Calculated properties

With PBE+D3(BJ), we obtain for a (100) slab of Ga$_2$AlP$_3$ (gallium aluminum phosphide) (I$\bar{4}$m2) (t$_{film}$ = 7.7 Å) an electron affinity (EA) of 4.27 eV.

Calculations on a freestanding sheet of alpha-SnO (number of layers: 5) with PBE+D2 yield an electron affinity (EA) of 3.99 eV. Experimentally, SnO (P4/nmm) has an electron affinity of 3.8 eV (printed film about 4 nm thick, UPS).

With r²SCAN, we obtain for the Pb$_6$SeTe$_5$ (10$\bar{1}$0) surface (P$\bar{3}$m1) (t$_{film}$ = 11.7 Å) an electron affinity (EA) of 4.05 eV.

With HSE, we obtain for the (001) surface of rock-salt KCl (Fm-3m) (9.4 Å film) an electron affinity (EA) of 1.01 eV. When KCl (Fm-3m) is measured, the electron affinity is 0.38 eV (single crystal, additively coloured crystal with K colloids, 300-450 C, assuming metal work function 2.2 eV, electronic conductivity temperature dependence).

Calculations on the polar orthorhombic ZrO$_2$ (100) surface (t$_{film}$ = 7.9 Å) with GGA-PBEsol yield an electron affinity (EA) of 3.77 eV. Experimentally, ZrO2 (phase not stated) has an electron affinity of 2.5 eV.

Calculations on a (10$\bar{1}$0) slab of Cu$_2$GaAlO$_4$ (copper gallium aluminum oxide) (P$\bar{3}$m1) (t$_{film}$ = 10.1 Å) with LDA yield an electron affinity (EA) of 4.39 eV.

With GGA-PBEsol, we obtain for the ordered ZnS$_{0.6}$Se$_{0.4}$ (100) surface (C2) (t$_{film}$ = 17.3 Å) an electron affinity (EA) of 4.41 eV.

With SCAN, we obtain for the (010) surface of Ga3PAs2 (Imm2) (11.8 Å film) an electron affinity (EA) of 4.01 eV.